Calculated properties

Within PBEsol, TaRuRhTi in P4mm (remark: without LO-TO splitting) is found to have a highest zone-center phonon frequency of 283 cm-1.